First-principles data

Q: What does DFT-PBEsol give for MgO (Fm-3m)?
A: The density ρ is 3.588 g/cm^3, the average nearest-neighbour interatomic distance is 2.105 angstrom, the cell parameter a is 4.210 angstrom and the mean distance d_avg of the 6 nearest atoms from the Mg site is 2.105 angstrom.
Experimentally, it has a density of 3.6 g/cm³ (periclase, 298 K) and a = 4.2 Å (periclase, fully sintered).

Q: What does PET-OMat-S (machine-learned potential) give for half-Heusler BiCoZr?
A: The lowest zone-center optical phonon frequency (negative if imaginary) is 170.2 1/cm.

Q: What does r2SCAN+D3(BJ) give for WMo3Se8 (Pm)?
A: The cell volume per atom is 21 A^3/atom.

Task: estimate the DFT-PBEsol result for B7N6Sb (I-4m2).
Answer: cell volume per atom 7 A^3/atom